Computed values

We ran LDA on a (010) slab of monoclinic GaAl3N4 (space group Cm) (7.8 Å slab) and found that its ionization potential is 5.95 eV. We ran MACE-MPA-0 (machine-learned potential) on V2CoNiSi8 (space group C2/m) and found that its elastic Debye temperature is 507.5 K.